{"formula": "amorphous SiO2 with 4.1 OH per nm²", "case": "etch step (*O)SiF3 + COF2(g) → *OCOF + SiF4(g) (COF2 breaking the last Si-O back bond; once the site has reacted with 2 HF), at the Si that starts bonded to F at 1.56, F at 1.57, F at 1.57 and O at 1.60 Å, whose 1.60 Å bond breaks, 1.45 nm² cell", "xc": "r2SCAN+rVV10", "remark": "one patch of a glass that a learned potential made; one site of one small amorphous model; the surface is metastable, as it has a lower form", "equilibrium length of the product's new O-C bond [angstrom]": 1.30}